At the HSE06 on r2SCAN geometries level, an O atom (bonded to 1 In and 3 Zn; 3.41 Å from the defect) at an O vacancy (charge 0; the missing O was bonded to 2 In, 1 Ga and 1 Zn; nearest metals In at 1.8 Å, Zn at 1.9 Å, Ga at 2.2 Å, In at 2.7 Å and Zn at 3.2 Å) in amorphous InGaZnO<sub>4</sub> (remark: such values missed their lab check; a learned potential made the glass) shows a quadrupole coupling C_Q of ¹⁷O of 3.72 MHz.